- Ru(0001): NCCN* → 2 CN*: RPBE//rev-vdW-DF2 (remark: not checked against measurements) reaction energy (each species adsorbed separately) -0.93 eV
- pristine Co(0001), reaction Hf(NO3)4 → HfN4O12* (with its ring open), 0.84 nm² surface unit cell: RPBE//r2SCAN+rVV10 (remark: not checked against measurements) reaction energy (from the separated reactants to the adsorbed products, with the surface annealed) -1.25 eV